| formula | symmetry | case | functional | result |
|---|---|---|---|---|
| U-Co-Ga compound UCoGa | P-62m | (11-21) slab | DFT-r2SCAN | Ead of H using r²SCAN -0.69 eV; Ead of N using r²SCAN -1.81 eV; difference in adsorption energies (H minus N) at the r²SCAN level 1.12 eV |
| nickel rhodium arsenide NiRhAs | P4/nmm | (1 1 1) slab | DFT-r2SCAN | Ead of H using r²SCAN -0.81 eV; r²SCAN adsorption energy of CO -2.081 eV; r2SCAN adsorption energy of H relative to that of CO 1.27 eV |
| manganese ruthenium arsenide MnRuAs | P-62m | (11-21) slab | DFT-r2SCAN | Ead of H using r²SCAN -0.77 eV; r²SCAN adsorption energy of CO -2.17 eV; r2SCAN adsorption energy of H relative to that of CO 1.40 eV |
| 1T-TiTe2 | P-3m1 | (0001) surface | DFT-r2SCAN | Ead of H using r²SCAN 0.85 eV |
| Ta5Ga3 | I4/mcm | (101) surface | DFT-r2SCAN | Ead of H using r²SCAN -1.238 eV |
| hexagonal MnNiGa (10-12) | P63/mmc | - | DFT-r2SCAN | Ead of H using r²SCAN -0.636 eV; r²SCAN adsorption energy of CO -1.72 eV; r2SCAN adsorption energy of H relative to that of CO 1.09 eV |
| Ti2GaSi3 | Amm2 | - | DFT-r2SCAN | Ead of H using r²SCAN -0.32 eV; r²SCAN adsorption energy of OH -1.438 eV; r2SCAN adsorption energy of H relative to that of OH 1.11 eV |
| Sc-Pt-Cu compound Sc4Pt3Cu | Pm | (0 1 2) slab | DFT-r2SCAN | Ead of H using r²SCAN -0.82 eV; r²SCAN adsorption energy of CO -1.914 eV; r2SCAN adsorption energy of H relative to that of CO 1.09 eV |
| potassium molybdenum selenide KMo3Se3 | P63/m | (10-10) slab | DFT-r2SCAN | Ead of H using r²SCAN 0.96 eV; Ead of N using r²SCAN 2.08 eV; difference in adsorption energies (H minus N) at the r²SCAN level -1.122 eV |
| niobium copper silicide NbCuSi | Pnma | (2 1 0) slab, slab: large | DFT-r2SCAN | Ead of H using r²SCAN -0.55 eV; Ead of S using r²SCAN -2.18 eV; difference in adsorption energies (H minus S) at the r²SCAN level 1.63 eV |
| Ca-Rh-Au compound CaRhAu | Imma | (0 1 1) slab | DFT-r2SCAN | Ead of H using r²SCAN -0.71 eV; r²SCAN adsorption energy of CO -2.888 eV; r2SCAN adsorption energy of H relative to that of CO 2.18 eV |
| titanium aluminum germanide Ti2AlGe3 | Amm2 | (0 0 1) slab | DFT-r2SCAN | Ead of H using r²SCAN 0.31 eV; r²SCAN adsorption energy of OH -0.413 eV; r2SCAN adsorption energy of H relative to that of OH 0.73 eV |